tetragonal YBiO₄ [I4₁/amd] by SOGGA (remark: doubtful) -> hole conductivity effective mass (directional harmonic mean) 1.399 m₀
BeHgMg2S4 [R3m] by r2SCAN meta-GGA -> hole conductivity effective mass (directional harmonic mean) 0.561 m₀
orthorhombic Rb₃InP₂ [Ibam] by r2SCAN+D4+SOC -> hole conductivity effective mass (directional harmonic mean) 1.538 m₀
rhombohedral NaBiZr₂O₆ [R3] by r2SCAN+D3(BJ)-ATM -> hole conductivity effective mass (directional harmonic mean) 3.435 m₀
rhombohedral LiCdSeI [R3m] by DFT (PBEsol) -> hole conductivity effective mass (directional harmonic mean) 0.312 m₀, modulus of rigidity (Hill average) 9.49 GPa, aggregate Young's modulus Y (VRH) 25.76 GPa, elastic stiffness constant C11 52.57 GPa, elastic stiffness constant C12 27.14 GPa
monoclinic Cd₂ZnSeTeS [Cc] by PBEsol+D3(BJ) -> hole conductivity effective mass (directional harmonic mean) 0.281 m₀, largest normal-mode wavenumber at the simulation cell's Brillouin-zone center 335.1 cm^-1
Nb2Se5 [C2/m] by r2SCAN meta-GGA (remark: doubtful: it relaxed to a cell whose proportions differ from the given one's by over 8%) -> hole conductivity effective mass (directional harmonic mean) 0.878 m₀
tetragonal KNa₃Te₂ [P4̄m2] by r2SCAN+D4 (remark: doubtful) -> hole conductivity effective mass (directional harmonic mean) 1.037 m₀